DFT results

We ran HSE on substitutional bromine on the sulfur site (Br_S) (site 2 of 2) in MgCd2S3 in No. 71 (site fraction 1/15) and found that its computed widest gap in the density of states around E_F is 1.700 eV and its computed energy gap between occupied and unoccupied states is 0.000 eV. We ran GGA-PBEsol on substitutional aluminum on the tin site (Al_Sn) in CrRu2Sn in No. 166 (site fraction 1/8) and found that its ΔE_sub is -0.93 eV.